Calculations on BiPtScO6 in P42nm (at 600 K) with DFT-r2SCAN yield a median free path (heat carriers) of 33 nm, a median speed (heat carriers) of 3.0 km/s and a median lifetime (heat carriers) of 10 ps.